DFT results

Formula & Symmetry & Theory & ΔEf [eV atom⁻¹] \\
\hline
orthorhombic Fr2CoSe2 & Ibam & r²SCAN+rVV10 & -0.96 \\
hexagonal BaPtBi & P-6m2 & r²SCAN+rVV10 & -0.86 \\
BiNiO3 & R3 & r²SCAN+U & -1.14 \\
Y4AgAl3 & P4/mmm & r2SCAN & -0.41 \\
triclinic C12H20N10O6Zn & P-1 & r²SCAN+rVV10 & -0.34 \\
tetragonal MnCo5Al4 & P4/mmm & r2SCAN & -0.45 \\
Pd6Au5In & Cmmm & r2SCAN & -0.24 \\
rhombohedral ordered Rb0.5Li0.5GaCl4 & R-3 & r²SCAN+rVV10 & -1.74 \\
monoclinic Mg2NiZn2 & C2/c & r2SCAN & -0.13 \\
BaAg3In2 & P6/mmm & r2SCAN & -0.25 \\
Zr4CTe5 & C2/m & r²SCAN+rVV10 & -0.99 \\
Sc3Rh5B2 & P4/mbm & r2SCAN & -0.94 \\
monoclinic ordered Ba3BiSb0.5P0.5 & P21/c & r²SCAN+rVV10 & -1.19 \\
monoclinic Na4EuSi2Se6 & C2 & r²SCAN+rVV10 & -1.26 \\
La2YNi2B2N3 & I4/mmm & r2SCAN & -1.18 \\
monoclinic KCuHfTeSe2 & P21/m & r²SCAN+rVV10 & -1.18 \\
hexagonal CaFe3Ge2 & P63/mmc & r2SCAN & -0.25 \\
monoclinic La3GaC & C2/m & r2SCAN & -0.36 \\
rhombohedral TlLaIn2Cl6 & R3 & r²SCAN+rVV10 & -1.72 \\
LiPdO2 & P-1 & r2SCAN & -1.15 \\
monoclinic Ca4Bi2O9 & P21/c & r2SCAN & -2.26 \\
NiAuSb & F-43m & r2SCAN & -0.07 \\
AuSbBr4 & C2/c & r²SCAN+rVV10 & -0.39 \\
triclinic LiNp4O12 & P-1 & r2SCAN & -2.97 \\
orthorhombic Sc6Mg5In & Cmmm & r2SCAN & -0.15 \\
tetragonal NiIrGa2 & P4/mmm & r2SCAN & -0.38 \\
monoclinic RbKSiTe2S & C2/m & r²SCAN+rVV10 & -0.96 \\
orthorhombic AgMnIn2Te4 & Fmm2 & r²SCAN+rVV10 & -0.32 \\
trigonal V5Te8 & P-3m1 & r²SCAN+rVV10 & -0.52 \\
cubic Rb2CaVCl6 & Fm-3m & r²SCAN+U+rVV10 & -2.23 \\
tetragonal ordered Hf0.5Ti0.5IrCuGa & P-4m2 & r2SCAN & -0.56 \\
LiScNiPb & F-43m & r2SCAN & -0.45 \\